First-principles data

bixbyite indium oxide (space group Ia-3), C–N defect pair (C_{O}–N_{O}), charge +3, C1 symmetry, local vibrational mode: the 2nd highest of 7 by PBEsol at r2SCAN's lattice (remark: its lab check passed, but had no case like this) => harmonic vibrational wavenumber 1209 1/cm
amorphous InGaZnO4 cooled from the melt at 3 K/ps, interstitial H (charge 0; as H on metal; nearest metals Zn at 1.8 Å, Zn at 1.9 Å, Ga at 2.5 Å, Zn at 2.8 Å and Ga at 3.2 Å) by HSE06 on r2SCAN geometries (remark: not checked against measurements; a learned potential made the glass; the structure isn't a minimum in HSE06; this form is never the stable one in HSE06) => standard deviation of the complete electron paramagnetic resonance line shape from hyperfine coupling to indium, gallium and hydrogen nuclei 17.3 mT, standard deviation of the full EPR spectrum due to In, Ga and H hyperfine splittings excluding the largest-contributing nucleus 7.5 mT, fractional spin participation ratio in a supercell of approximately 170 atoms 0.034
hydrolysis of the Si–Sn bond in the SiGeSn cluster model SiH2(OH)-SnH3 by H2O in aqueous solution, direct mechanism in pure water, no adduct, 3 extra explicit H2O by PBE0-D3(BJ)/SMD//B3LYP-D4 (remark: this method missed its lab check; the change with temperature is unreliable) => per-bond log10 TST rate (rate in s⁻¹) in water alone at T = 80 °C 3.4, per-bond log10 TST rate (rate in s⁻¹) in water alone at T = 160 °C 3.7
gas-phase abstraction from SiBr4 by SiH3 to form SiBr3 and SiH3Br by transition-state theory with Eckart tunneling on CCSD(T)//ωB97X-D3(BJ) (remark: this method's rates of abstraction were about tenfold off measurements; its basis overbinds saddles with such heavy atoms, so the barrier is probably too low) => log₁₀ of the rate coefficient in cm³ molecule⁻¹ s⁻¹ at 100 °C in the high-pressure limit -18.6, log₁₀ of the rate coefficient in cm³ molecule⁻¹ s⁻¹ at 200 °C in the high-pressure limit -17.4, log₁₀ of the rate coefficient in cm³ molecule⁻¹ s⁻¹ at 300 °C in the high-pressure limit -16.6, log₁₀ of the rate coefficient in cm³ molecule⁻¹ s⁻¹ at 400 °C in the high-pressure limit -16.1
Pb4Pt (space group P4/nbm), r2SCAN-optimized geometry by DFT-PBEsol => specific Sharvin conductance, (001) plane 0.494 ×10¹⁵ S/m², specific Sharvin conductance, (100) plane 0.460 ×10¹⁵ S/m², specific Sharvin conductance, (110) plane 0.464 ×10¹⁵ S/m², specific Sharvin conductance, (101) plane 0.502 ×10¹⁵ S/m², specific Sharvin conductance, (111) plane 0.497 ×10¹⁵ S/m²
InN (indium nitride), Si dopant on an In site (Si_{In}), using elemental reference phases for the atomic chemical potentials by rev-vdW-DF2 with HSE06 band edges (remark: an unsure finite-size correction; not checked against measurements) => defect formation energy at mid-gap -3.61 eV, favoured charge state with the Fermi energy at the middle of the band gap 1 e
WC (tungsten carbide) (space group P-6m2), cleavage along the (10-10) plane, WC-type, cleaved between atomic layers 1.68 Å apart to give C- and W-terminated surfaces by DFT-r2SCAN => cohesive stress at a rigid separation of 1.05 Å 49.0 GPa, cohesive stress at a rigid separation of 1.4 Å 31.1 GPa, cohesive stress at a rigid separation of 1.9 Å 11.0 GPa, cohesive stress at a rigid separation of 2.6 Å 2.18 GPa, cohesive stress at a rigid separation of 3.6 Å 0.51 GPa
N-substituted 4H-SiC (P63mc, 6.25% of Si atoms replaced, dopant density 3.0×10²¹ cm⁻³), periodic array of neutral dopants, site beside 4 C (quasi-cubic), at the undoped r2SCAN lattice, second-lowest competing form, site symmetry 3m by DFT-r2SCAN (remark: not checked against measurements) => energy relative to the preferred form with site symmetry m 0.25 eV, average first-shell distance around nitrogen 1.806 Å, minimum nearest-neighbor bond length d_min of N 1.646 Å, longest N nearest-neighbor bond length 1.859 Å, displacement Δr of N relative to the host lattice site 0.07 Å
nitrogen substituting for oxygen in amorphous indium gallium zinc oxide (In:Ga:Zn = 3:1:1), Q = 0, N coordination: 3 × In at 2.12, 2.12, 2.21 Å by DFT-r2SCAN (remark: a learned potential made the glass) => Bader effective charge of that N -1.08 e
clean α-Al2O3(0001), surface O atom (bonded to 3 Al, and to Si of the adsorbate; 0.1 Å above the adsorbate-free surface's top heavy atom) beside the adsorbed product of the step SiMe3(NMe2) → SiMe3* + NMe2*, θ = 0.73 nm⁻² by r2SCAN on r2SCAN+rVV10 geometries (remark: the product may have lower forms) => ground-state q_Bader(O) -1.68 e, O Bader charge (core-hole state, incl. hole charge) -0.98 e
O vacancy in the vicinity of the a-In2O3/a-HfO2 interface, 2.4 Å into the amorphous In2O3 from interface 1, total charge 0, reaction: the O vacancy + H2 → 2 H on its cations by HSE06 + transition-state theory with a kT/h prefactor (remark: one path at one site in one model; a route with other bond changes is lower; an end point may not be fully relaxed; may include a change elsewhere in the stack; not checked against measurements) => log10 k_−1 (k_−1 in s⁻¹, reverse step, ZPE-corrected) at 125 °C 2.2, log10 k_−1 (k_−1 in s⁻¹, reverse step, ZPE-corrected) at 400 °C 6.8
Ir(111) slab with a single S-for-Ir substitution at 4.4 Å depth by rev-vdW-DF2 => S height above the topmost atoms of the clean surface -4.45 Å, deviation of the sulfur atom from the regular lattice position 0.56 Å, d_min(S–Ir) 2.32 Å, Bader charge on S -0.13 e, maximum host-atom displacement 0.07 Å
gas-phase reaction Se(iPr)2 → SeH(iPr) + propene by transition-state theory on CCSD(T)//PBE0-D3(BJ) (remark: not checked against measurements) => common logarithm of the unimolecular rate coefficient in the high-pressure limit (s⁻¹), 200 °C -12.6, common logarithm of the unimolecular rate coefficient in the high-pressure limit (s⁻¹), 300 °C -7.8, common logarithm of the unimolecular rate coefficient in the high-pressure limit (s⁻¹), 400 °C -4.5
B replacing Al at the 180° (10-10) DW in wurtzite-phase AlN, IDB*-type zigzag wall, +4% biaxial c-plane strain, defect charge 0, wall area per defect 94 Å², migration under a flat-wall constraint by HSE06 on r2SCAN+rVV10 geometries (remark: not checked against measurements) => Eb of the pristine domain wall (same wall area) 1.975 eV
Ga–As bond scission in Ga(OH)2(H2O)-AsH2, a molecular model of GaAs, via acidic hydrolysis with H3O⁺ in water, 1 further explicit water, etchant at 1 mol/L, hydrolysis by ωB97M-V/C-PCM//B3LYP-D4 (remark: this method missed its lab check; the metal has fewer neighbors than in many solids, so may react far more easily than its film; the metal may hold too few waters; with so few waters the separated reactants lie too high, so the etchant seems too reactive; ωB97M-V's barriers on metals are below measured ones) => ΔG‡(25 °C, largest rise from reactants or any earlier minimum) 86.7 kJ mol⁻¹, log10 of the per-bond transition state theory rate in s⁻¹ at 25 °C in 1 M etchant -2.4
amorphous organosilica (SiCOH) with a quarter of its siloxane linkages replaced by Si-CH2-Si (represented by Si32C16O48H32), one H2O molecule, in the ring of 9 Si, 1 C and 8 O forming one cell's limiting constriction, whose centre lies 2.16 Å from the nearest atom of the undistorted network, shortest contact 1.68 Å for H···O by r2SCAN+rVV10 (remark: the glass is a bond-switching model) => hop distance over the barrier 5.2 Å, maximum displacement of any glass atom between the initial and final states of the hop 0.2 Å, saddle-point energy of that single hop relative to its higher-energy endpoint (lower-precision settings) 0.72 eV, energy barrier for that single jump from its lower-energy side at coarser settings 0.83 eV
stack of α-In2Se3-type Ga2Se3 (fourfold side down), α-In2Se3-type Ga2Se3 (fourfold side up) and α-In2Se3-type Ga2Se3 (fourfold side up) (bottom to top) in AbBcA BaCcB CbAaC stacking, anion positions in capital letters, lowest atomic plane first by HSE06 on r2SCAN+rVV10 geometries (remark: not checked against measurements) => site-averaged electrostatic potential difference φ_2 − φ_1 (layers indexed bottom to top) 33.3 mV, site-averaged electrostatic potential difference φ_3 − φ_2 (layers indexed bottom to top) 1278.8 mV
vapor-phase reaction of the acetylacetonate complex Rh(acac) with CH3OH yielding RhH(CH3O)(acac), acac: acetylacetonate by PW6B95-D3(BJ)//ωB97X-D3(BJ) (remark: the same calculation in ωB97M-V missed its lab check on activation energies; a ground state's spin is unsure) => ΔH‡ (298 K, triplet path, vs. separated reactants) 46.7 kJ mol⁻¹
a-In–Ga–Zn–O with cation ratio In:Ga:Zn = 1:1:4, O atom (neighbours Ga at 1.89 Å (which has 4 O), Zn at 1.96 Å (4 O), Zn at 2.04 Å (4 O), Zn at 2.09 Å (5 O); 2.46 Å from the defect) at an O vacancy (charge +2; the missing O was bonded to 1 In and 3 Zn; nearest metals Zn at 2.0 Å, Zn at 2.3 Å, In at 2.4 Å, Zn at 2.6 Å and Zn at 3.3 Å) by LAK with a full core hole on r2SCAN geometries (remark: such values missed their lab check; a learned potential made the glass) => defect-induced shift of the same atom's O K-edge onset 0.36 eV, centre-of-gravity shift of the O K-edge absorption spectrum with respect to the same atom in the defect-free cell -0.29 eV
gaseous AlMe(SiMe3), name: methyl(trimethylsilyl)aluminium by binary-encounter-Bethe (BEB) theory on Hartree-Fock orbitals with an ωB97M-V threshold (remark: not checked against measurements) => maximum total electron-impact ionization cross section 19.2 Å², energy of the electron-impact ionisation cross-section maximum 64 eV
surface ring cyclo[CCH2CH2CHCHCH2CH2CH] on Si-terminated IrSi(011) (in the setting with b < a < c) by RPBE//rev-vdW-DF2 (remark: the same calculation in rev-vdW-DF2 missed its lab check) => formation energy referenced to gas-phase CH4 and H2 9.98 eV
gas-phase reaction Si(NMe2)3(OiPr) → Si(NMe2)3 + OiPr by a collision-limit estimate on PBE0-D3(BJ) (remark: not checked against measurements) => log10 of an upper bound on the high-pressure rate constant in s⁻¹ at 200 °C -32.4, log10 of an upper bound on the high-pressure rate constant in s⁻¹ at 300 °C -23.0, log10 of an upper bound on the high-pressure rate constant in s⁻¹ at 400 °C -16.5
cristobalite-like germanium diselenide (space group I-42d), Y dopant on a Ge site (Y_{Ge}) by DD-RSH-CAM => shortest Y–Se bond length, q = +1 2.69 Å, Y dopant offset from the lattice site at q = +1 1.89 Å, shortest Y–Se bond length, q = -1 2.70 Å, Y dopant offset from the lattice site at q = -1 0.03 Å
gaseous c-Si6H12, name: cyclohexasilane by CCSD(T)//ωB97X-D3(BJ) (remark: not checked against measurements) => VDE of the anion 1.14 eV